Computed values

[PBEsol + a wind-force scattering model] Ag (space group Fm-3m), jump of one solute Re atom into a neighboring Ag vacancy, 2.9 Å jump with fractional vector 0, 0.5, 0.5 (remark: the same calculation in r2SCAN missed its lab check; the functionals differ widely; not relaxed in its magnetic state): wind effective charge–resistivity product K for current along the hop direction (negative if the atom is pushed with the electrons) = -809 uOhm cm
[RPBE + a wind-force scattering model] Zr3Al (space group Pm-3m), migration of a lattice Zr atom into a neighboring V_Zr site, 3.1 Å jump with fractional vector 0.5, 0, 0.5 (remark: the same calculation in r2SCAN missed its lab check; its sign is often wrong in transition metals): wind effective charge–resistivity product K for current along the hop direction (negative if the atom is pushed with the electrons) = 186 uOhm cm
[PBEsol + a wind-force scattering model] TiSi2 (space group Fddd), migration of a lattice Si atom into a neighboring V_Si site, 2.52 Å jump with fractional vector 0.25, 0.07, 0.25, with a the shortest axis and c the longest (remark: the same calculation in r2SCAN missed its lab check; its sign is often wrong in transition metals): wind effective charge–resistivity product K for current along the hop direction (negative if the atom is pushed with the electrons) = -32 uOhm cm
[PBEsol + a wind-force scattering model] HfSi (space group Pnma), migration of a lattice Si atom into a neighboring V_Si site, 3.77 Å jump with fractional vector 0, 1, 0 (remark: the same calculation in r2SCAN missed its lab check; its sign is often wrong in transition metals): wind effective charge–resistivity product K for current along the hop direction (negative if the atom is pushed with the electrons) = 265 uOhm cm
[RPBE + a wind-force scattering model] Al3Li (space group Pm-3m), migration of a lattice Al atom into a neighboring V_Al site, 2.83 Å jump with fractional vector 0, 0.5, 0.5 (remark: the same calculation in r2SCAN missed its lab check): wind effective charge–resistivity product K for current along the hop direction (negative if the atom is pushed with the electrons) = -134 uOhm cm
[PBEsol + a wind-force scattering model] Mo (space group Im-3m), exchange of a solute Pt atom with a neighboring Mo vacancy, 2.73 Å jump with fractional vector 0.5, 0.5, 0.5 (remark: the same calculation in r2SCAN missed its lab check; its sign is often wrong in transition metals): wind effective charge–resistivity product K for current along the hop direction (negative if the atom is pushed with the electrons) = -165 uOhm cm
[PBEsol + a wind-force scattering model] Pd2Al3 (space group P-3m1), migration of a lattice Al atom into a neighboring V_Al site, 3.05 Å jump with fractional vector 0.33, 0.67, -0.35, from the 1a Al site to the 2d Al site (remark: the same calculation in r2SCAN missed its lab check; its sign is often wrong in transition metals): wind effective charge–resistivity product K for current along the hop direction (negative if the atom is pushed with the electrons) = -80 uOhm cm
[LAK + a wind-force scattering model] Ir (space group Fm-3m), exchange of a solute Ga atom with a neighboring Ir vacancy, 2.72 Å jump with fractional vector 0, 0.5, 0.5 (remark: the same calculation in r2SCAN missed its lab check; its sign is often wrong in transition metals): wind effective charge–resistivity product K for current along the hop direction (negative if the atom is pushed with the electrons) = 41 uOhm cm